First-principles data

Formula	Symmetry	Case	Method	Result
orthorhombic LaTaO4	Cmc2_1	point defect Rh_Ta, dopant: Rh, 25%	HSE06	computed largest eigenvalue gap in the neighborhood of the Fermi level 2.020 eV; computed energy gap between occupied and unoccupied states 2.020 eV; net μ_spin per cell 2 μ_B; highest spin magnetic moment among all atomic sites 0.961 μ_B
(0 0 1) orthorhombic Ti3Ga surface	Pmmn	10.2-Å-thick slab	HSE06	electron work function 4.03 eV